DFT results

RbNa2AgSO [Pmn21] / r2SCAN+D3(BJ) (remark: doubtful: it includes the strain energy of another functional's geometry) / ΔE_mix vs. Pnnm RbNa2AgO2 and Pnnm RbNa2AgS2 25.54 meV/atom
Rb2Na4Ag2SO3 [Pm, #6] / PBEsol (remark: doubtful: the cell and its end members may not have kept one structure) / ΔE_mix vs. Pnnm RbNa2AgO2 and Pnnm RbNa2AgS2 15.91 meV/atom